DFT results

a-SiO2 (4.1 OH/nm²), band of the Si-O stretch of OH bonded to Hf and Si (one mode per cell) at the reacting site before the step O-H* + (O)2HfCl2* → (O)3HfCl* + HCl (earlier: HfCl4 binds at O-H and loses Cl as HCl, then the grafted group loses Cl as HCl to another O-H), A_cell = 1.5 nm² by PBEsol (remark: not checked against measurements; one small patch, and a learned potential made the glass) -> infrared intensity (per cell, field normal to the surface) 36 km/mol